{"compound": "shorted metal-ferroelectric-metal structure of Pca2_1 Hf0.5Zr0.5O2(001) with N-terminated TiN(111) as top and bottom electrodes", "system": "10 cation planes thick, ordered alloy, rock-salt TiN strained to fit the film, abrupt single-domain model, polarization counted from cubic fluorite, planes counted from the interface that the polarization points away from", "method": "r2SCAN+rVV10", "remark": "not checked against measurements; an electrode reconstructed", "plane-resolved DOS at E = EF in cation plane no. 7 [per eV per cation]": 3.7e-06, "plane-resolved DOS at E = EF in cation plane no. 8 [per eV per cation]": 3.3e-05, "plane-resolved DOS at E = EF in cation plane no. 9 [per eV per cation]": 0.00029, "plane-resolved DOS at E = EF in cation plane no. 10 [per eV per cation]": 0.0040}